Calculated properties

formula  system  theory  remark  momentum-transfer cross section (at 100 eV) [Å²]  momentum-transfer cross section (at 300 eV) [Å²]  momentum-transfer cross section (at 1000 eV) [Å²]  momentum-transfer cross section (at 3000 eV) [Å²]
Fe + Pb system (two neutral atoms in free space)  lowest electronic state found, classical scattering, repulsive part of the potential, vs. center-of-mass energy  scalar-relativistic r2SCAN  not checked against measurements  4.80  3.02  1.67  0.918